According to BLYP, titanium platinum boride (Ti3PtB4) (Pmmm) (remark: doubtful: it includes the strain energy of another functional's geometry) has a heat of formation of -0.93 eV per atom.

According to r2SCAN+rVV10, K2SCl6 (C2/m) (remark: doubtful: it includes the strain energy of another functional's geometry) has a heat of formation of -1.24 eV per atom.

According to DFT (r2SCAN), half-Heusler NbRuSb (F-43m) has a heat of formation of -0.53 eV per atom.

At the PET-OMAD-S (machine-learned potential) level, AgIn (P-1) shows a heat of formation of -0.03 eV per atom.

At the DFT (r2SCAN) level, NaIBr2 (P63/mmc) shows a heat of formation of -1.06 eV per atom.

At the hybrid DFT (HSE06) level, Y6CrIn2N3 (C2/m) shows a heat of formation of -1.00 eV per atom.

According to BEEF-vdW, intermetallic Mg2Cu3In (Cmmm) has a heat of formation of -0.07 eV per atom.

According to PET-OMAD-S (machine-learned potential), Pt3RhCu2Al6 (I4mm) has a heat of formation of -0.72 eV per atom.

According to PET-MAD-S 1.6 (machine-learned potential), RbKZrF6 (P312) has a heat of formation of -3.67 eV per atom.

At the optPBE-vdW level, intermetallic CsRb2Au3Bi2 (R-3m) shows a heat of formation of -0.45 eV per atom.

At the DFT-PBEsol level, intermetallic Ba2InGa3 (Cm) shows a heat of formation of -0.51 eV per atom.

According to PET-OMat-S (machine-learned potential), NiRh2Al3 (P-3m1) has a heat of formation of -0.90 eV per atom.

At the DFT (r2SCAN) level, titanium vanadium copper germanide (TiVCu2Ge4) (P4mm) shows a heat of formation of -0.22 eV per atom.

At the optB88-vdW level, cesium strontium indium iodide (CsSrInI6) (P312) (remark: doubtful: it relaxed to a cell whose proportions differ from the given one's by over 8%) shows a heat of formation of -1.47 eV per atom.

According to DFT (LDA), tantalum niobium cobalt silicide (TaNb3Co4Si4) (P-43m) has a heat of formation of -0.73 eV per atom.

At the DFT (r2SCAN) level, calcium mercury iodide (CaHgI2) (R-3m) shows a heat of formation of -1.45 eV per atom.

According to optB88-vdW, intermetallic SrAgGa3 (I4mm) (remark: doubtful: it includes the strain energy of another functional's geometry) has a heat of formation of -0.41 eV per atom.

According to MACE-MPA-0 (machine-learned potential), tantalum titanium vanadium nitride (Ta3TiVN5) (P3m1) has a heat of formation of -1.11 eV per atom.

According to SCAN+rVV10, yttrium scandium gallium nitride (Y2ScGaN4) (Pmmm) (remark: doubtful: it includes the strain energy of another functional's geometry) has a heat of formation of -1.48 eV per atom.

At the hybrid DFT (HSE06) level, GeAl2ZrO6 (P-3m1) (remark: doubtful: it includes the strain energy of another functional's geometry) shows a heat of formation of -2.55 eV per atom.

According to hybrid DFT (HSE06), Li2GeTe3 (Imm2) has a heat of formation of -0.60 eV per atom.

At the DFT (LDA) level, Ti4GaC2As (P-6m2) (remark: doubtful: it includes the strain energy of another functional's geometry) shows a heat of formation of -0.93 eV per atom.

According to hybrid DFT (HSE06), gallium indium nitride (GaIn4N5) (Imm2) has a heat of formation of -0.01 eV per atom.

According to MACE-MPA-0 (machine-learned potential), barium strontium lead oxide (BaSrPb2O6) (Imm2) has a heat of formation of -1.86 eV per atom.